Calculated properties

GGA-PBEsol run on Fe (I4/mmm, tetragonal), ε_biax = -2.4% in the (110) plane finished: total magnetic moment per atom = 0.0 μ_B/atom; vs expt.: Fe (bct, I4/mmm): saturation moment per atom 2.2 μB (40 K, 0.8 nm film on MgO(001), Au capped, polarised neutron reflection)
GGA-PBEsol run on FePt (Pm-3m) finished: total magnetic moment per atom = 1.7 μ_B/atom; vs expt.: FePt (L1_0, P4/mmm): saturation moment per atom 1.7 μB (approximate value, magnetometry)
HSE run on Li3Fe3PdO8 (R-3m, rhombohedral), ε_biax = +1.6% in the (0001) plane finished: total magnetic moment per atom = 1.0 μ_B/atom
TPSS run on LaMn2Ge2C (P4/mmm) finished: total magnetic moment per atom = 0.2 μ_B/atom
r²SCAN run on Mn2Co3Ni3 (P-4m2, tetragonal) finished: total magnetic moment per atom = 1.7 μ_B/atom
DFT-LDA run on CsCl-type CoSi, ε_biax = +1.2% in the (111) plane finished: total magnetic moment per atom = 0.2 μ_B/atom
r2SCAN+D3(BJ) run on VBrCl (Cm, monoclinic) finished: total magnetic moment per atom = 0.0 μ_B/atom
r2SCAN0 run on MnS (Cmc21, orthorhombic), at the lattice parameters of MnSe finished: total magnetic moment per atom = 0.0 μ_B/atom
GGA-PBEsol run on TiV3O6 (R3), -0.5% biaxial strain in the (0001) plane finished: total magnetic moment per atom = 0.1 μ_B/atom
PBE+U run on GdRh3Si7 (R-3c, rhombohedral) finished: total magnetic moment per atom = 0.0 μ_B/atom
DFT-LDA run on VO2 (I41/amd) finished: total magnetic moment per atom = 0.3 μ_B/atom
r2SCAN+rVV10 run on CoNi3O4 (Cmmm), +2% uniaxial strain along [001] finished: total magnetic moment per atom = 1.1 μ_B/atom